First-principles data

[PBEsol on HSE06 geometries] monoclinic HfO2 (P21/c), Au on Hf's site, charge 0, spin 1/2, about C1 symmetry, nucleus: O with 2 Hf at 2.07 to 2.10 Å and 1 O at 2.36 Å, with the most spin (remark: this charge is never the stable one): isotropic ¹⁷O hyperfine coupling a = -25.3 MHz, axial ¹⁷O hyperfine coupling b (A∥ = a + 2b) = -93.0 MHz, quadrupole coupling eQVzz/h of ¹⁷O = -9.80 MHz, net spin on the atom (in its Voronoi cell) = 0.619 electrons